DFT results

ωB97M-V/C-PCM//B3LYP-D4 gives aqueous-phase Si–H bond scission in SiH₃-H by water (aided by NH₃) (3 further explicit waters, etchant at 1 mol/L, associative path) (remark: this method missed its lab check; the change with temperature is unreliable; rough, as its top isn't a saddle) a log10 of the reaction rate per bond in 1/s from the Eyring equation at 80 °C with 1 M etchant of -2.7.
r²SCAN with HSE06 band edges predicts that the point defect K_Mg in MgZn₇Se₈ in F4̄3m (an ordered alloy, in the growth that favours it most, with chemical potentials relative to the elements of -2.18 eV for K and -2.81 eV for Mg) (remark: not converged with the cell's size; not checked against measurements) has an E_form at the VBM (q = +3) of 2.71 eV, an E_form at the VBM (q = +1) of 2.20 eV, an E_form at the VBM (q = -1) of 3.40 eV and a defect formation energy with E_F halfway between the VBM and CBM of 2.15 eV.
DFT-r2SCAN gives a Si vacancy near the interface of Si3N4 on Si(001) (3.8 Å into the Si from interface 1, at a site bonded to 4 Si) (remark: one site in one model; the defect moves or rebonds away from this site; includes a wider rearrangement of the stack; the carrier is trapped on other atoms nearby; its rebonding leaves an atom further out short of a bond; not converged with the cell's size; the same calculation in HSE06 missed its lab check) an ε(0/-1) − E_VBM, Si of 0.37 eV.
LAK ΔSCF on r²SCAN geometries gives an In atom (neighbours O at 2.09, 2.21, 2.21, 2.23 and 2.37 Å; H at 1.88 Å; nearest metal Zn at 2.95 Å; 1.88 Å from the defect) at an O vacancy holding one H (charge -1; as H on metal; the missing O was bonded to 2 In, 1 Ga and 1 Zn; nearest metals In at 2.0 Å, In at 2.2 Å, Zn at 2.5 Å, Ga at 3.0 Å and Zn at 3.1 Å) in non-crystalline In–Ga–Zn oxide with [In]:[Ga]:[Zn] = 2:1:3 (remark: not checked against measurements; a learned potential made the glass; metals trap two of the electrons, and in HSE06 such forms are almost never as stable as charge +1; without the cell's charged background, about 0.2 eV higher per unit of positive charge) an In 3d BE shift vs. mean In BE of the defect-free film of 0.05 eV.
rev-vdW-DF2 gives the Al-terminated NiAl(100) slab with Mo substituted at one Al site 5.7 Å below the surface (remark: this method missed its lab check on pure metals; the clean slab may be magnetic) a substitution energy of Mo for Al relative to bulk Mo and bulk Al of 2.39 eV.
r²SCAN + Kubo-Greenwood on PBEsol geometries gives amorphous Ru₇₂Al₁₈O₁₀ (a-Ru₇₂Al₁₈O₁₀) (melt-quenched, atoms at rest) (remark: this method missed its lab check on glasses; its elements have begun to separate, so it may depend on the cell's size; a learned potential made the glass) a residual resistivity ρ_0 of 138 micro-ohm cm.
rev-vdW-DF2 predicts that the reaction Cu(Me-amd)* → Cu* + Me-amd* on Al-terminated θ-CuAl2(001) precovered with 21.9 Cu per nm² (1.46 nm² cell, Me-amd: N,N'-dimethylacetamidinate) (remark: the layer has a lower arrangement that the search missed; the barrier may be too high, as the path starts above the reactants' lowest state; the surface itself rearranges; counts from the reactant's rearranged layer; the top may be too high, as its layer is in a higher form than the reactant's; the layer is metastable) has a Cu–N distance in the transition state, breaking bond of 2.88 Å, a modulus of the imaginary harmonic frequency of the transition structure on a rigid slab of 46 cm⁻¹, a total net Bader charge of the adsorbed species in the TS geometry of -0.57 e and a ZPE difference between transition state and initial state of -0.02 eV.
PBEsol on r²SCAN geometries gives vacancy-mediated migration of Bi in Ni₂Al₃ in P3̄m1 (on Al's site, paired with a vacancy of Al) (remark: not checked against measurements; the host rearranges differently round the pair and the lone vacancy; in the lowest pair an atom of Ni has filled the Al vacancy and left its own site empty) a solute–vacancy binding energy (positive = attractive) of 1.32 eV.